With r²SCAN, we obtain for In2As2Te5 (P-3m1) a least plasma energy over polarisations of 1.63 eV, a ratio of the second-greatest to the greatest of the three principal plasma energies of 1 and a mean ε2 of the transitions between bands from 800 to 2500 nm of 39.1.
With r²SCAN, we obtain for the (11-1) surface of ZnSnSbP (Cc) (remark: may be polar) a surface energy of 0.7 J/m².